Computed values

diamond cubic elemental silicon (Fd-3m, #227), interstitial gold (Au_i), charge 0, spin 1/2, about Td symmetry, nucleus: Si with 4 Si at 2.36 Å, 4.7 Å from the atom with the most spin, mean of 4 alike by DFT-HSE06 (remark: this charge is never the stable one; probably depends on the cell's size; the isotropic part lacks core polarization) => ²⁹Si principal hyperfine coupling constant (smallest in magnitude) -20.0 MHz, intermediate-magnitude principal value of the ²⁹Si hyperfine tensor -20.0 MHz, ²⁹Si HF tensor principal value Aii (largest in magnitude) -20.9 MHz
4H-carborundum, carbon vacancy defect complexed with a carbon vacancy defect (Vac_C–Vac_C), 4H polytype, charge -1, spin 1/2, on the quasi-cubic site of C and the quasi-cubic site of C, about C1 symmetry, nucleus: Si with 4 C at 1.88 to 1.89 Å, 3.05 Å from the atom with the most spin by DFT-HSE06 (remark: the isotropic part lacks core polarization) => ²⁹Si principal hyperfine coupling constant (smallest in magnitude) -24.0 MHz, intermediate-magnitude principal value of the ²⁹Si hyperfine tensor -24.7 MHz, ²⁹Si HF tensor principal value Aii (largest in magnitude) -31.3 MHz
low quartz (silicon dioxide), boron on the silicon site (B_Si), charge 0, spin 1/2, about C1 symmetry, nucleus: Si with 4 O at 1.61 to 1.62 Å, 3.54 Å from the atom with the most spin by DFT-HSE06 (remark: the isotropic part lacks core polarization) => ²⁹Si principal hyperfine coupling constant (smallest in magnitude) 0.85 MHz, intermediate-magnitude principal value of the ²⁹Si hyperfine tensor 2.04 MHz, ²⁹Si HF tensor principal value Aii (largest in magnitude) 2.17 MHz